otherwise unpassivated Si(001)-(2×1), reaction Cl* + H* → HCl(g) (recombinative desorption) at facing atoms of two dimer rows (Si-Cl and Si-H), 2.36 nm² cell
functional: transition-state theory on HSE06-D3(BJ)//r²SCAN+rVV10
remark: r2SCAN+rVV10 missed its lab check on barriers; a spin crossing wasn't calculated; a state with two lone dangling bonds may have a lower, spin-polarized form; the products lie above the transition state
log10 of the rate constant of crossing the barrier in s⁻¹ (400 °C): -2.4
log10 of the rate constant of crossing the barrier in s⁻¹ (600 °C): 1.3
log10 of the rate constant of crossing the barrier in s⁻¹ (800 °C): 3.7
log10 of the rate constant of crossing the barrier in s⁻¹ (1000 °C): 5.3

a-SiO₂ surface, F surface density 4.1 nm⁻², ligand transfer F* + Si(CH3)4 → CH3* + SiF(CH3)3, which hands CH3 to a top Si atom (originally bonded to 3 O and 1 F), 1.45 nm² cell
functional: transition-state theory on r²SCAN+rVV10
remark: this method missed its lab check on barriers; one patch of a glass that a learned potential made
log10 of the rate constant of crossing the barrier in s⁻¹ (from the adsorbed state, 150 °C): -18.6
log10 of the rate constant of crossing the barrier in s⁻¹ (from the adsorbed state, 250 °C): -12.7
log10 of the rate constant of crossing the barrier in s⁻¹ (from the adsorbed state, 350 °C): -8.7

otherwise clean Si(001)-(2×1) with a Ge top layer, reaction SiHCl* → SiH* + Cl* (decomposition of an adsorbed fragment; the group's Cl moves to a surface Ge atom that is three or more bonds from its site) bridging neighbouring atoms of two dimers in one row (Ge and Ge), 2.36 nm² cell
functional: transition-state theory on rev-vdW-DF2//r²SCAN+rVV10
remark: r2SCAN+rVV10 missed its lab check on barriers; a state with two lone dangling bonds may have a lower, spin-polarized form
log10 of the rate constant of crossing the barrier in s⁻¹ (from the start of the path, 400 °C): 6.6
log10 of the rate constant of crossing the barrier in s⁻¹ (from the start of the path, 600 °C): 8.0
log10 of the rate constant of crossing the barrier in s⁻¹ (from the start of the path, 800 °C): 8.9
log10 of the rate constant of crossing the barrier in s⁻¹ (from the start of the path, 1000 °C): 9.6